Computed values

DFT-r2SCAN run on MnCoGe₄ [I4/m, tetragonal], dilute Cu dopant finished: solution energy of Cu on the Ge site = 0.02 eV, heat of solution of copper on the germanium sublattice at the solubility limit = 0.02 eV, relaxation volume of Cu on the Ge site = -3.1 Å3
DFT-r2SCAN run on ScGe₂ [Cmcm, orthorhombic], dilute Cu dopant finished: solution energy of Cu on the Ge site = 0.58 eV, heat of solution of copper on the germanium sublattice at the solubility limit = 0.92 eV, relaxation volume of Cu on the Ge site = -3.6 Å3, Cu_Ge–vacancy binding energy = -0.15 eV